PET-OMat-S (machine-learned potential) run on TiMoAl4 (Amm2) (remark: without LO-TO splitting) finished: highest phonon wavenumber at q = 0 (without LO–TO splitting) = 353 cm⁻¹